Simulation summary

When LiCoBO3 [P-1] (kelvin: 600) is calculated with PBEsol+DMFT at 600 K, the DMFT lasting moment m averaged over the Co sites is 2.9 μB.
When CoGaAlO4 [Imma] (double counting: following, kelvin: 600) is calculated with PBEsol+DMFT at 600 K, the DMFT lasting moment m averaged over the Co sites is 2.9 μB.